Computed values

## TaMoAs2Cl2 (space group P-6m2)
PBE+D3(BJ) results
calculated E_gap: 0.00 eV